Simulation summary

According to transition-state theory on rev-vdW-DF2//r2SCAN+rVV10, the ligand transfer F* + Ga(CH3)3 → CH3* + GaF(CH3)2, which hands CH3 to a top Si atom (originally bonded to 3 O and 1 F) on a-SiO₂ with an areal fluorine density of 4.1×10¹⁴ cm⁻² (surface unit cell of 1.45 nm²) (remark: r2SCAN+rVV10 missed its lab check on barriers; one patch of a glass that a learned potential made; the surface is metastable, as it has a lower form) has a common logarithm of the reaction frequency per free site in s⁻¹ at 150 °C, gas supplied at 1 Torr of -11.9, a common logarithm of the reaction frequency per free site in s⁻¹ at 250 °C, gas supplied at 1 Torr of -9.8, a common logarithm of the reaction frequency per free site in s⁻¹ at 350 °C, gas supplied at 1 Torr of -8.4, a log10 k (k in s⁻¹) at 150 °C, starting from the adsorbed state of -5.6, a log10 k (k in s⁻¹) at 250 °C, starting from the adsorbed state of -2.5 and a log10 k (k in s⁻¹) at 350 °C, starting from the adsorbed state of -0.5.